r²SCAN + T-matrix run on wurtzite AlN (P63mc), Zn on Al's site, charge -1 (remark: not checked against measurements; the defect's scattering is probably a little low; a charged defect's resonance can depend on the cell's size) finished: lowest resonant phonon-scattering frequency (sharp or broad, from the scattering phase shifts) = 4.9 THz
ωB97M-V/SMD//B3LYP-D4 run on second transition state in the aqueous cleavage of the Si-N bond of SiF2-NH in the ring SiF2NH(SiH2NH)3 (a cluster model of silicon nitride) by HF, 3 further explicit waters, etchant at 1 mol/L, associative path; at this point: H transfer finished: Si-N Wiberg bond order (bond to the leaving group) = 0.63, intrinsic atomic orbital charge on the central Si = 1.92 e, intrinsic atomic orbital charge on the leaving N = -1.10 e
G0W0@ωB97X-D3(BJ)//ωB97X-D3(BJ) run on gaseous Hf(NMe2)2(OMe), name: bis(dimethylamido)(methoxo)hafnium (remark: not checked against measurements) finished: binding energy of occupied level 1 (counted from the highest, with levels of like energy grouped) = 5.7 eV, binding energy of occupied level 2 (counted from the highest, with levels of like energy grouped) = 8.2 eV, binding energy of occupied level 3 (counted from the highest, with levels of like energy grouped) = 8.5 eV, binding energy of occupied level 4 (counted from the highest, with levels of like energy grouped) = 10.2 eV, binding energy of occupied level 5 (counted from the highest, with levels of like energy grouped) = 10.6 eV, binding energy of occupied level 6 (counted from the highest, with levels of like energy grouped) = 11.3 eV
rev-vdW-DF2 run on reaction MoCp2Cl2* + B* → MoCp2Cl* + BCl* on Mo(110) precovered with 24.0 B per nm², surface cell area 1.75 nm² (remark: this method missed its lab check on clean surfaces' barriers; the search may have missed a lower arrangement of the layer; the path may rise further; only an estimate, as no saddle converged) finished: activation barrier from the separately adsorbed reactants = 1.14 eV
r²SCAN molecular dynamics run on hydroxylated α-cristobalite SiO2(101) (4.9 OH/nm², as single silanols) with 3.7 HF/nm² added, recoil ejection of HF from the surface, kick along the outward normal to the group HF as a whole, which has no covalent bonds to the surface and whose F lies 0.45 Å below the highest atom, 1.63 nm² cell at 0 K, one trajectory after a recoil of 1.359 eV, the departing fragment being the kicked atoms with any ligands that hung on them, less any that have broken away (remark: may be off, as the trajectory didn't conserve energy well) finished: kinetic energy of the departing fragment along the normal (at 130.3 fs) = 0.24 eV, kinetic energy of the departing fragment along the normal (at 164.8 fs) = 0.21 eV, kinetic energy of the departing fragment along the normal (at 205.3 fs) = 0.10 eV, kinetic energy of the departing fragment along the normal (at 328.3 fs) = 0.01 eV
HSE06 on r²SCAN geometries run on a-Ga-Zn-O (cation ratio Ga:Zn = 1:2), O atom (bonded to 1 Ga and 3 Zn; 3.25 Å from the defect) at interstitial H (charge +1; as a hydroxyl; nearest metals Zn at 2.3 Å, Zn at 2.5 Å, Ga at 2.6 Å, Zn at 2.8 Å and Ga at 2.9 Å) (remark: such values missed their lab check; a learned potential made the glass; includes a lasting rearrangement of the glass) finished: quadrupole coupling C_Q of ¹⁷O = 2.66 MHz
RPBE//r²SCAN+rVV10 run on fluorinated m-ZrO2(-111) with 18.0 F/nm², reaction Zr(OiPr)3* + F* → Zr vacancy + ZrF(OiPr)3(g) at a top Zr atom (originally bonded to 6 F; already out on the surface, 6.4 Å from its lattice site), for a reconstructed variant of the surface, lateral cell area 1.33 nm² (remark: not checked against measurements; includes a rearrangement of the surface; the surface has many rebuilt forms, and lower ones may exist; the surface is metastable, as it has a lower form) finished: desorption energy of the etch product = 0.03 eV
LAK ΔSCF on r²SCAN geometries run on non-crystalline In–Ga–Zn oxide with [In]:[Ga]:[Zn] = 5:1:6, In atom (with a share of the trapped electrons; neighbours O at 2.14, 2.19, 2.23 and 2.35 Å; nearest metal Zn at 2.53 Å; 2.51 Å from the defect) at interstitial H (charge -1; as a hydroxyl; nearest metals Zn at 2.3 Å, Zn at 2.4 Å, Zn at 2.5 Å, In at 2.5 Å and Zn at 2.8 Å) (remark: not checked against measurements; a learned potential made the glass; it may ionize in a larger cell; metals trap two of the electrons, and in HSE06 such forms are almost never as stable as charge +1; without the cell's charged background, about 0.2 eV higher per unit of positive charge) finished: core-level In 3d binding-energy shift (relative to its element's mean in the defect-free film) = -0.42 eV
optB86b-vdW on r²SCAN geometries run on Mo3Si (Pm-3n), Pt diffusion by exchange with a vacancy, on the Mo sublattice, in a pair with one Mo vacancy (remark: not checked against measurements) finished: solute-vacancy binding energy (positive if they attract) = 1.27 eV
optB88-vdW//rev-vdW-DF2 run on the reaction SiH3SiH2SiH2* → SiH2SiH2* + SiH3* on Mo/Si-terminated tetragonal MoSi2(110) (remark: not checked against measurements; a bond is so stretched that an adsorbate may be little more than its pieces) finished: reaction energy (each species adsorbed separately) = -0.03 eV
PBEsol run on Sc-doped polar orthorhombic HfO2 (Pca2₁) with Sc on 12.5% of cation sites and charge-compensating vacancies on 3.12% of O sites, epitaxially strained to the (111) plane of the polar phase at +2% biaxial strain, in its own lowest-energy orientation, single Hf28Sc4O62 SQS (remark: not checked against measurements) finished: energy relative to the polar Pca21 film = 0.0 meV per formula unit
HSE06 run on interstitial Si near the interface of SiO2 on Si(001) (model 3), site in a-SiO2 at 1.0 Å from interface no. 1, bound to 3 O in the +2 state and to 1 H plus 3 Si in the 0 state (remark: one site in one model) finished: net spin moment (charge state +2) = 0.00 μB, length of the Si atom's shortest bond, to O (charge state +2) = 1.852 Å, intrinsic atomic orbital (IAO) charge of the Si atom (charge state +2) = 0.93 e
LAK on r²SCAN geometries run on a-In-Ga-O (cation ratio In:Ga = 1:5), O atom (bonded to 3 Ga; 2.23 Å from the defect) at an O vacancy holding one H (charge +1; as H on metal; the missing O was bonded to 1 In and 2 Ga; nearest metals Ga at 1.7 Å, In at 2.1 Å, Ga at 2.3 Å, Ga at 3.2 Å and Ga at 3.4 Å) (remark: such values missed their lab check; a learned potential made the glass) finished: quadrupole coupling C_Q of ¹⁷O = 5.22 MHz
one-shot HSE06 on r²SCAN+rVV10 orbitals and geometries run on substrate-free HfO2 film with a thickness of 8 cation layers, cut parallel to the (011) plane of the polar Pca21 crystal, polar c axis, coverage of 3 NH3 per 37 Å² on each face (remark: not checked against measurements; the bare film is only metastable; it may have no barrier to the lower form; some molecules are loosely bound and turn easily; sensitive to the arrangement of H; only metastable) finished: change in ionisation energy from the bare film (from the bulk band edge, mean of both faces) = -1.07 eV
r²SCAN with HSE06 band edges run on ferroelectric LiNbO3 (R3c), interstitial F (remark: a lower state may be missing; the guest may have taken a host atom's site; the host's gap is unsure; the carriers probably lie mostly on the host's atoms) finished: transition level above valence band (+3/+2) = 1.29 eV, transition level below conduction band (+3/+2) = 3.74 eV, transition level above valence band (+2/+1) = 1.54 eV, transition level below conduction band (+2/+1) = 3.49 eV, transition level above valence band (+1/-1) = 2.46 eV, transition level below conduction band (+1/-1) = 2.57 eV
PBEsol on HSE06 geometries run on cubic Y2O3 (Ia-3), N on O's site next to interstitial H, charge -1, spin 1/2, about C1 symmetry, nucleus: Y with 6 O at 2.24 to 2.39 Å, 3.78 Å from the atom with the most spin (remark: hardly checked against measurements for such a metal; this charge is never the stable one; the orbital term is left out, and may be large; the isotropic part lacks core polarization) finished: isotropic ⁸⁹Y hyperfine coupling a = -27.0 MHz, axial ⁸⁹Y hyperfine coupling b (A∥ = a + 2b) = -2.53 MHz
LAK on r²SCAN geometries run on a-Ga-Zn-O (cation ratio Ga:Zn = 1:1), O atom (bonded to 1 Ga and 2 Zn; 2.79 Å from the defect) at an O vacancy (charge 0; the missing O was bonded to 1 Ga and 2 Zn; nearest metals Zn at 1.4 Å, Ga at 1.7 Å, Zn at 1.9 Å, Ga at 3.1 Å and Ga at 3.4 Å) (remark: such values missed their lab check; a learned potential made the glass) finished: quadrupole coupling C_Q of ¹⁷O = 3.89 MHz
HSE06 run on rock-salt MgO, Na–vacancy complex (NaMg–VO), charge 0, spin 1/2, about C4v symmetry, nucleus: O with 6 Mg at 2.09 to 2.13 Å, 2.09 Å from the atom with the most spin, mean of 4 alike finished: principal ¹⁷O hyperfine value (smallest in size) = -14.5 MHz, principal ¹⁷O hyperfine value (middle in size) = -14.5 MHz, principal ¹⁷O hyperfine value (largest in size) = -24.4 MHz, core-polarization part of the isotropic ¹⁷O hyperfine coupling = 2.33 MHz
r²SCAN with HSE06 band edges run on rhombohedral perovskite LaAlO3, N in an interstitial position (N_{i}) (remark: a lower state may be missing; such peaks were too low in GaN) finished: emission peak if radiative (electron capture at charge 0) = 1.51 eV
optB88-vdW//rev-vdW-DF2 run on the reaction CH3NC(CH2)NCH3* → CH3NC(CH2)NCH2* + H* on Al/Cu-terminated θ-CuAl2(101) (remark: not checked against measurements) finished: reaction energy (each species adsorbed separately) = 0.15 eV
PBEsol on r²SCAN geometries run on Nb on Ti's site in amorphous Ti38B25N37, mean over sites (remark: not checked against measurements; a learned potential made the glass; the electronic state varies in some hops; sites were chosen for an easy hop of the host's atom) finished: barrier to hop into a neighbouring Ti vacancy = 1.65 eV, activation energy of the vacancy hop relative to Ti's own (barrier difference less binding) = 0.37 eV
PBE0-D3(BJ) on r²SCAN+rVV10 geometries run on amorphous Nb2O5, reaction Nb-O + H2 → Nb-H + H-O of one molecule with one Nb-O bond, at one 1.89 Å bond picked as typical, with the attacked Nb bonded to 7 O, and the leaving O to 2 Nb at an angle of 139° to the bond (remark: the same calculation in r2SCAN+rVV10 missed its lab check on reaction energies; a learned potential made the glass; other bonds change too; the search is unsure in glasses with a metal; reducing the cations instead may be far more favourable; the attacked bond doesn't fully break) finished: reaction energy (from the free gas and the empty glass, negative if favourable) = 0.98 eV
rev-vdW-DF2 run on bare ZnO(10-10) in the wurtzite structure, ordered monolayer of the alcohol C12H26O (R-OH → RO* + H*, R = dodecyl, H* on a surface anion), packing density 2.98 molecules/nm², 1 per supercell (remark: this kind of calculation missed its lab check) finished: monolayer thickness (from the uncoated surface's top atom to the molecules', not counting H) = 9.1 Å
HISS run on zinc-blende GaAs (F-43m), S on As's site next to interstitial H, net spin 0 μB at charge +2 and 1 μB at charge +1, in a metastable form at charge +1 (remark: one charge is never the lowest (negative U); the pair isn't bound at some charges; such values missed their lab check) finished: vertical emission energy if radiative (electron capture at charge +2) = 0.23 eV, vertical photoionization energy (electron release from charge +1) = 1.11 eV, vertical emission energy if radiative (hole capture at charge +1) = 0.61 eV, vertical photoionization energy (hole release from charge +2) = 1.49 eV
r²SCAN+rVV10 run on substrate-free ZrO2 film with a thickness of 6 cation layers, cut parallel to the (001) plane of the polar Pca21 crystal, polar axis c, 1×2 cell, with 2 × (OH⁻ added on the positive face and H⁺ added on the negative face), doped with 1 N for O and 1 F for O per 53 Å² cell, dopants in the outermost cation layer at the polarization's positive face (remark: not checked against measurements; includes a lasting rearrangement of the host) finished: mean change on doping in the bond vectors of cation layer 1 (counted from the polarization's positive face) = 0.07 Å, mean change on doping in the bond vectors of cation layer 2 (counted from the polarization's positive face) = 0.03 Å, mean change on doping in the bond vectors of cation layer 3 (counted from the polarization's positive face) = 0.01 Å, mean change on doping in the bond vectors of cation layer 4 (counted from the polarization's positive face) = 0.01 Å, mean change on doping in the bond vectors of cation layer 5 (counted from the polarization's positive face) = 0.00 Å, mean change on doping in the bond vectors of cation layer 6 (counted from the polarization's positive face) = 0.00 Å
r2SCAN run on zinc-blende GaP (F-43m), Cd incorporated on the Ga sublattice (CdGa), charge-state-specific ground-state geometry (remark: not checked against measurements) finished: relaxation volume (charge -1, Fermi level at the valence band top) = 8.7 Å³, relaxation volume (charge -1, Fermi level at the conduction band bottom) = 11.8 Å³, slope of the formation energy with tensile biaxial strain in the (001) plane (charge -1, Fermi level at the valence band top) = -55 meV/%, slope of the formation energy with tensile strain under uniaxial stress along [110] (charge -1, Fermi level at the valence band top) = -27 meV/%
ωB97M-V//r²SCAN+rVV10 run on adsorbate-free InAs(110), reaction NH3 → NH2* + H* (dissociative adsorption), 1.57 nm² surface cell (remark: not checked against measurements) finished: adsorption energy before reaction (negative if bound) = -1.16 eV, reaction energy (from the separated reactants to the product) = 0.50 eV, reaction energy (from the separated reactants to the product, at the best site found) = 0.15 eV
RPBE on r²SCAN geometries run on ZrSi2 (Cmcm), Au on Zr's site, rich limits set by the pure elements or spontaneous vacancies, ignoring other compounds (remark: not checked against measurements) finished: solution energy (Zr-rich, Au from bulk Au) = 3.57 eV, solution energy (Si-rich, Au from bulk Au) = 1.91 eV
HSE06 run on Ga3AlP4 (P-43m), O incorporated on the P sublattice (OP), ordered alloy (remark: a charge may not be stable; this method missed its lab check on levels) finished: zero phonon line (hole capture at charge 0) = 1.47 eV, relaxation energy (hole capture at charge 0) = 0.45 eV, mean phonon energy (hole capture at charge 0) = 31 meV, lower bound on the Huang Rhys factor (hole capture at charge 0) = 14.4, classical barrier to nonradiative capture (hole capture at charge 0) = 0.59 eV, emission peak if radiative (hole capture at charge 0) = 1.02 eV
HSE06 on r²SCAN+rVV10 geometries run on (Sr, Zr) co-substituted perovskite BaTiO3 (6 Sr on Ba sites and 6 Zr on Ti sites per 8 formula units), one SQS realization, σ = 0, space group Cc (remark: not checked against measurements) finished: calculated band gap = 4.49 eV
r²SCAN ΔSCF on HSE06 geometries run on HfO2/SiO2 on Si(001), Hf atom (bonded to 6 O at 2.06 to 2.30 Å and 1 Hf at 3.82 Å; 2.0 Å from the defect's centre; 2.2 Å into the amorphous HfO2 from the SiO2/HfO2 interface nearest the channel's upper face) at an O vacancy (charge 0; 1.1 Å into the amorphous HfO2 from the SiO2/HfO2 interface nearest the channel's upper face) in a stack (remark: atoms' shifts narrowly missed their lab check; one small model of the interface; without the defect, a final state kept from drawing electrons into an empty level; a final state kept from drawing electrons into an empty level; the frozen core made Hf's shifts 21% too large in test molecules) finished: core-level Hf 4f binding-energy shift (relative to the same atom without the defect) = -0.52 eV
r²SCAN ΔSCF on r²SCAN+rVV10 geometries run on uncovered (0001) face of ruthenium, surface Ru atom (bonded to 9 Ru, and to O of the adsorbate; 0.1 Å above the adsorbate-free surface's top heavy atom; one of 3 alike) beside intact adsorbed Hf(OtBu)4, adsorption density 0.63 nm⁻² (remark: its lab check passed, but had no case like this) finished: core-level Ru 3d5/2 binding energy (from the Fermi level, calibrated to one measured line) = 279.82 eV, core-level Ru 3d5/2 binding-energy shift (relative to the substrate's own line) = -0.17 eV, initial-state part of the Ru 3d5/2 shift (relative to the substrate's own line) = -0.09 eV, final-state (screening) part of the Ru 3d5/2 shift (relative to the substrate's own line) = -0.08 eV